Sr₃Ag₃Ga₈ [Immm] by DFT-r2SCAN => Sr-4d N(E_F) per eV per Sr atom 0.39, Ag-4d N(E_F) per eV per Ag atom 0.053, Ga-4s N(E_F) per eV per Ga atom 0.041, Ga-4p N(E_F) per eV per Ga atom 0.30
Cu₇Ag [Cmmm] by DFT-r2SCAN => Cu-3d N(E_F) per eV per Cu atom 0.094, Ag-4d N(E_F) per eV per Ag atom 0.049
CaIrZn [C2/m] by DFT-r2SCAN => Ca-3d N(E_F) per eV per Ca atom 0.089, Ir-5d N(E_F) per eV per Ir atom 0.28, Zn-3d N(E_F) per eV per Zn atom 0.005
La₂Rh₄GeSb₃ [P4̄m2] by DFT-r2SCAN => La-5d N(E_F) per eV per La atom 0.63, La-4f N(E_F) per eV per La atom 0.084, Rh-4d N(E_F) per eV per Rh atom 0.50, Ge-4s N(E_F) per eV per Ge atom 0.034, Ge-4p N(E_F) per eV per Ge atom 0.31, Sb-5s N(E_F) per eV per Sb atom 0.018
Mg5Pd4Al4 [I4/m] by DFT-r2SCAN => Pd-4d N(E_F) per eV per Pd atom 0.10, Al-3p N(E_F) per eV per Al atom 0.30
Ni₁₂PtSb₃ [P4/mmm] by DFT-r2SCAN => Ni-3d N(E_F) per eV per Ni atom 0.95, Pt-5d N(E_F) per eV per Pt atom 1.09, Sb-5s N(E_F) per eV per Sb atom 0.023, Sb-5p N(E_F) per eV per Sb atom 0.22
BaPtBi2 [Cmmm] by r²SCAN+rVV10 => Ba-5d N(E_F) per eV per Ba atom 0.12, Pt-5d N(E_F) per eV per Pt atom 0.048, Bi-6s N(E_F) per eV per Bi atom 0.014, Bi-6p N(E_F) per eV per Bi atom 0.16
Sr3Al3Ge2 [Cmcm] by DFT-r2SCAN => Sr-4d N(E_F) per eV per Sr atom 0.41, Al-3p N(E_F) per eV per Al atom 0.30, Ge-4s N(E_F) per eV per Ge atom 0.023, Ge-4p N(E_F) per eV per Ge atom 0.11
Nb2PtS6 [C2/m] by r²SCAN+rVV10 => Pt-5d N(E_F) per eV per Pt atom 0.13, Nb-4d N(E_F) per eV per Nb atom 0.24, S-3p N(E_F) per eV per S atom 0.071
FeIr [C2/m] by DFT-r2SCAN => Fe-3d N(E_F) per eV per Fe atom 0.76, Ir-5d N(E_F) per eV per Ir atom 0.54
La₆Sb₅As [C2/m] by r²SCAN+rVV10 => La-5d N(E_F) per eV per La atom 0.058, La-4f N(E_F) per eV per La atom 0.016, Sb-5s N(E_F) per eV per Sb atom 0.00, Sb-5p N(E_F) per eV per Sb atom 0.062, As-4s N(E_F) per eV per As atom 0.00, As-4p N(E_F) per eV per As atom 0.036
RaAgAmS₃ [C2/m] by r²SCAN+rVV10 => Ag-4d N(E_F) per eV per Ag atom 0.042, Ra-6d N(E_F) per eV per Ra atom 0.051, Am-6d N(E_F) per eV per Am atom 0.033, Am-5f N(E_F) per eV per Am atom 1.56, S-3p N(E_F) per eV per S atom 0.18